DFT results

## GeSi3O8 (Immm), neutral germanium antisite on the silicon site (site 2 of 2), relative to the pure elements, supercell of 36 atoms
PBEsol results
remark: doubtful: it includes the strain energy of another functional's geometry
defect formation energy: 2.97 eV

## TiRu3O8 (R-3), neutral vacancy on the oxygen sublattice (next to 3 Ru), relative to the pure elements, supercell of 24 atoms
LDA results
remark: doubtful: it includes the strain energy of another functional's geometry
defect formation energy: 4.55 eV

## Pt5Rh3 (I4/mmm), neutral Rh vacancy (next to 10 Pt and 2 Rh), under -0.5% of biaxial strain in the (001) plane, 32-atom cell, Rh-rich
PET-OMAD-S (machine-learned potential) results
defect formation energy: 1.03 eV

## A-type Y2O3 (P-3m1), neutral yttrium self-interstitial, 30-atom supercell, Y-rich conditions
LDA results
remark: doubtful: it includes the strain energy of another functional's geometry
defect formation energy: 4.63 eV

## NbSiC2 (R3m), neutral vacancy on the niobium sublattice, relative to the pure elements, supercell of 28 atoms
PBEsol results
remark: doubtful: it includes the strain energy of another functional's geometry
defect formation energy: 3.73 eV

## HfTi3Si8 (Amm2), neutral vacancy on the titanium sublattice (site 2 of 2), relative to the pure elements, supercell of 36 atoms
PET-OMat-S (machine-learned potential) results
defect formation energy: 3.10 eV

## LiInO2 (P4/nmm), neutral Li-on-In antisite, under +1.5% of biaxial strain in the (001) plane (on the ordered crystal's own axes), 32-atom cell, from the pure elements
MACE-MPA-0+D3(BJ) (machine-learned potential) results
defect formation energy: 1.33 eV

## inverse spinel MgGa2O4 (Imma), neutral Ga-on-Mg antisite, 28-atom cell, from the pure elements
r2SCAN results
defect formation energy: 3.95 eV